Simulation summary

According to DFT (r2SCAN), BeBH4 [C2/m] (remark: the crystal is unstable) has a ΔE for H2 release of -0.63 eV per molecule.
According to DFT (r2SCAN), MgBeH4 [Pnma] (remark: the crystal is unstable) has a ΔE for H2 release of 0.20 eV per molecule.